Formula & Case & Theory & Remark & EA [eV] \\
\hline
BiTeI & two-dimensional crystal, biaxially strained in plane by +2% & PBE+rVV10L & doubtful & 4.64 \\
ordered WSe$_{1.5}$S$_{0.5}$ & two-dimensional crystal, biaxially strained in plane by +2% & HSE06@PBE & - & 3.63 \\
ordered W$_{0.5}$Mo$_{0.5}$S$_2$ & two-dimensional crystal, biaxially strained in plane by +3% & rev-vdW-DF2 & - & 4.70 \\
WSSe & two-dimensional crystal & SCAN & doubtful & 4.17 \\
ordered W$_{0.5}$Mo$_{0.5}$O$_3$ & two-dimensional crystal & HSEsol & doubtful & 7.07 \\
GeSb$_2$S$_4$ & two-dimensional crystal, biaxially strained in plane by +0.5% & RPBE & doubtful & 4.82 \\
BiCl$_3$ & two-dimensional crystal, biaxially strained in plane by -1.2% & PBE & - & 3.90 \\
InGaS2 & sheet, +1% biaxial strain in its plane & PBEsol & doubtful & 4.31 \\
ZnSnBr$_6$ & two-dimensional crystal & r2SCAN & - & 4.93 \\
SnS$_2$ & two-dimensional crystal, biaxially strained in plane by +0.75% & PBE & - & 5.27 \\
HfS$_2$ & two-dimensional crystal, biaxially strained in plane by +0.75% & PBE & - & 5.06 \\
CrOCl & two-dimensional crystal & RPBE+U & - & 5.19 \\
SbGaSe2Te & sheet, -0.5% biaxial strain in its plane & PBEsol & doubtful & 4.34 \\
ordered AlTe$_{0.5}$Se$_{0.5}$ & two-dimensional crystal & PBEsol & doubtful & 3.74 \\
WSeTe & two-dimensional crystal, ΔL/L$_0$ = +2% along the in-plane direction orthogonal to a shortest lattice vector, other dimensions clamped & PBEsol & - & 3.57 \\
CdPSe$_3$ & two-dimensional crystal, biaxially strained in plane by +2% & PBEsol & - & 4.49 \\
ordered W$_{0.5}$Mo$_{0.5}$O$_2$ & two-dimensional crystal & PBEsol & - & 5.38 \\
AsTeCl & two-dimensional crystal & PBE & - & 4.28 \\
Sb4S3SeTe2 & sheet, +2.4% uniaxial strain in its plane, at right angles to a shortest lattice vector & HSE06@PBE & doubtful & 4.40 \\
HfSn$_2$S$_6$ & two-dimensional crystal & HSE03 & - & 5.53 \\
GeSe & sheet, -0.8% biaxial strain in its plane & PW91 & - & 3.42 \\
GeSb$_2$SeTe$_3$ & two-dimensional crystal, +1.2% in-plane uniaxial strain perpendicular to the shortest lattice vector & PBE & doubtful & 5.25 \\
Hf$_2$SnS$_3$Se$_3$ & two-dimensional crystal, biaxially strained in plane by +3% & PBE & - & 5.63 \\
MoTe$_2$ & two-dimensional crystal, biaxially strained in plane by -0.5% & r2SCAN & - & 3.88 \\
Ge2SeTe & sheet, +1% biaxial strain in its plane & HSE06@PBE & - & 3.45 \\
InSbTe$_3$ & two-dimensional crystal, biaxially strained in plane by +1.6% & MS2 & doubtful & 4.98 \\
CdMnCl4 & sheet, -2% uniaxial strain in its plane, at right angles to a shortest lattice vector & HSE06 & - & 3.08 \\
ZrS$_2$ & two-dimensional crystal & LDA & - & 5.58 \\
ZnSn$_2$O$_3$ & two-dimensional crystal & r2SCAN & - & 2.83 \\
SnSSe & sheet & HSE06 & - & 5.20 \\
InSe & sheet, -0.75% biaxial strain in its plane & PW91 & - & 4.22 \\
MgGeBr$_6$ & two-dimensional crystal & PBEsol & - & 5.40 \\